{"formula": "Al₃In₂P₅ (100)", "sg": "Imm2", "case": "t_film = 8.0 Å", "xc": "DFT-PBEsol", "ionization energy [eV]": 5.60}
{"formula": "GaAs", "sg": "I-4m2", "case": "neutral As interstitial, under -2% of biaxial strain in the (001) plane, 32-atom cell, As-rich", "xc": "DFT (LDA)", "remark": "doubtful: it includes the strain energy of another functional's geometry", "defect formation energy [eV]": 3.11}
{"formula": "BiSbSeTe₂", "sg": "Pm", "xc": "DFT-PBE", "hole mass (harmonic mean over directions) [m_e]": 0.251}
{"formula": "AgCl", "case": "(001) film, about 11 Å thick, with Li for the outermost Ag", "xc": "SCAN", "electron affinity [eV]": 3.17}